Crystal & Space group & Theory & Remark & E$_f$ [eV per atom] \\
\hline
MgAg$_3$Zn$_3$ & P6$_3$/m & r2SCAN & - & -0.08 \\
HfZrNbN$_2$ & R3m & SG4 & doubtful: it includes the strain energy of another functional's geometry & -1.44 \\
Li$_2$CdTl & F-43m & PBEsol & - & -0.28 \\
Pt$_6$Al$_3$In$_5$Si & R3 & PBEsol & - & -0.59 \\
AcCuF6 & R-3m & HSE06 & - & -2.95 \\
lithium aluminum diselenide & I-42d, #122 & TM & - & -1.08 \\
Y$_4$Zn$_3$Ga & R-3m & r2SCAN & - & -0.48 \\
Zr$_3$Ir$_2$RhIn$_3$ & P-62m & rMS-RPBEl & doubtful: it includes the strain energy of another functional's geometry & -0.69 \\
YAu$_2$Ga$_2$ & I4/mmm & HSE06 & doubtful: it includes the strain energy of another functional's geometry & -0.65 \\
BaSrSbI & R3m & PBEsol & - & -1.45 \\
MgPd$_8$ & I4/mmm & LDA & doubtful: it includes the strain energy of another functional's geometry & -0.21 \\
Sr$_2$CaAu$_2$ & P4/mbm & MS-PBEl & doubtful: it includes the strain energy of another functional's geometry & -0.63 \\